{"compound": "Ga5AlP2Sb4", "space_group": "C2", "system": "-0.8% biaxial strain in the (001) plane", "method": "r2SCAN meta-GGA", "atomic volume [A^3/atom]": 25.4}
{"compound": "BrI", "space_group": "Cmcm", "system": "-1% biaxial strain in the (001) plane", "method": "HSE06+D3", "atomic volume [A^3/atom]": 41.5}
{"compound": "BaV₂PbO₆", "space_group": "P4/mmm", "method": "r2SCAN-L", "total magnetic moment per atom [μB per atom]": 0.20}
{"compound": "WCo₃Si₅", "space_group": "I-4m2", "system": "(001) biaxial strain, ε = +0.8%", "method": "HISS+SOC", "DOS within ~0.2 eV of EF [states/eV per atom]": 0.202}
{"compound": "BaInVF₆", "space_group": "P3m1", "system": "spin spiral with a rotation angle of 120°", "method": "DFT (PBEsol)", "maximum site-projected spin moment [μ_B]": 1.472, "total energy difference ΔE relative to the FM-initialised state [meV per V atom]": 0.377}
{"compound": "HgTa2O6", "space_group": "P42/mnm", "method": "HSE06 hybrid DFT", "electron effective mass m* [m₀]": 0.98}
{"compound": "Ir₃Al₃Si", "space_group": "R-3m", "system": "fixed Co₃Al₃Si cell", "method": "optB86b-vdW", "DOS within ~0.2 eV of EF [states/eV per atom]": 0.360}
{"compound": "Mg₄Zn₃O₇", "space_group": "R-3m", "system": "(0001) biaxial strain, ε = -1%", "method": "r2SCAN meta-GGA", "ε⊥ (normal to the (0001) plane) [%]": 0.553}
{"compound": "C₁₀H₁₀Fe", "space_group": "P2₁/c", "system": "at a pressure of 4 GPa", "method": "r2SCAN+D3(BJ)", "remark": "doubtful", "directionally averaged hole effective mass (harmonic mean) [m₀]": 7.908}
{"compound": "AuCu₂GeTe₄", "space_group": "P1", "method": "DFT (PBEsol)", "ΔHf [eV atom⁻¹]": -0.02}
{"compound": "Al₃VO₇", "space_group": "R3m", "method": "r2SCAN meta-GGA", "ΔHf [eV atom⁻¹]": -3.06}
{"compound": "L12 TaCo₃", "space_group": "Pm-3m", "system": "+2.25% [001]/[110] shear strain", "method": "r2SCAN meta-GGA", "DOS within ~0.2 eV of EF [states/eV per atom]": 0.719, "mean Fermi speed [10⁵ m/s]": 2.927, "elastic strain energy [meV per atom]": 3.520, "shear stress σs [GPa]": 4.268}
{"compound": "FrCsAu₆Se₄", "space_group": "C2/m", "method": "HSE06 hybrid DFT", "calculated Eg (direct) [eV]": 3.034}
{"compound": "In₃GaSe₄", "space_group": "R3m", "system": "+2% equibiaxial strain in (0001), other strain components zero", "method": "PET-MAD-S 1.6+D3(BJ) (machine-learned potential)", "elastic strain energy [meV per atom]": 6.390, "average in-plane normal stress (+ tensile, − compressive) [GPa]": 1.768}
{"compound": "CsKNa2Mg4P4", "space_group": "I4mm", "method": "HSE06 hybrid DFT", "remark": "doubtful", "directionally averaged hole effective mass (harmonic mean) [m₀]": 0.715}
{"compound": "CO2", "space_group": "R-3m", "system": "at 0.5 GPa", "method": "HSE06+D3", "calculated energy band gap [eV]": 8.41}
{"compound": "TiWAs", "space_group": "P-62m", "method": "MS-B86bl", "remark": "doubtful: it includes the strain energy of another functional's geometry", "ΔHf [eV atom⁻¹]": -0.46}
{"compound": "Al₂Ga₂P₃As", "space_group": "P3m1", "method": "r2SCAN meta-GGA", "calculated energy band gap [eV]": 1.70}
{"compound": "BaWP₃", "space_group": "C2/m", "method": "DFT (PBEsol)", "DOS within ~0.2 eV of EF [states/eV per atom]": 0.359}
{"compound": "Cu2HgGeSe3Te", "space_group": "Cm", "system": "+3.6% uniaxial strain along [010]", "method": "SCAN+rVV10", "calculated energy band gap [eV]": 0.00}
{"compound": "Mo₄Cu₃", "space_group": "Fmmm", "method": "DFT (PBEsol)", "Debye temperature from elastic wave velocities [K]": 320.1}
{"compound": "simple hexagonal Si", "space_group": "P6/mmm", "system": "started as Cmcm", "method": "HSE06 hybrid DFT", "DOS within ~0.4 eV of EF [states/eV per atom]": 0.324, "total-energy difference E − E_P6/mmm [meV per atom]": 0.00}
{"compound": "scheelite-type lead tungstate", "system": "uniaxial strain ε = +1% along [001]", "method": "r2SCAN meta-GGA", "electron effective mass m* [m₀]": 1.02}
{"compound": "Ti₄TaC₅", "space_group": "I4/m", "system": "at a pressure of 5 GPa", "method": "WC", "DOS within ~0.2 eV of EF [states/eV per atom]": 0.223}
{"compound": "PdPt₃Ge₈", "space_group": "Pm-3m", "system": "fixed PdPt₃Sn₈ cell", "method": "DFT (PBEsol)", "remark": "doubtful", "index of refraction at 589 nm": 1.750, "index of refraction at 193 nm": 1.007}
{"compound": "Ag₁₂Al₅Sn", "space_group": "P-62m", "method": "r2SCAN meta-GGA", "ΔHf [eV atom⁻¹]": -0.01}
{"compound": "VHf₃S₄Te₄", "space_group": "P3m1", "system": "+3.6% [11-20]/[0001] shear strain", "method": "r2SCAN+rVV10", "shortest Hf nearest-neighbour distance [Å]": 2.520, "d_max from Hf to its first coordination shell [Å]": 2.568}
{"compound": "PdSi", "space_group": "Pm-3m", "system": "at 3 GPa", "method": "DFT (PBEsol)", "bulk modulus B0 [GPa]": 188}
{"compound": "Mg₆SnO₈", "space_group": "Fm-3m", "method": "HSE06 hybrid DFT", "calculated Eg (direct) [eV]": 5.614}
{"compound": "EuZnIn", "space_group": "Imm2", "system": "(001) biaxial strain, ε = -0.8%", "method": "SevenNet-0 (machine-learned potential)", "atomic volume [A^3/atom]": 25.5}
{"compound": "BeZnSe₂", "space_group": "P1", "method": "DFT (PBEsol)", "remark": "doubtful: it relaxed to a cell whose proportions differ from the given one's by over 8%", "atomic volume [A^3/atom]": 19.5}
{"compound": "PuBr₃ (plutonium tribromide)", "system": "isolated sheet", "method": "PBEsol+U", "ionization potential (IP) [eV]": 6.39}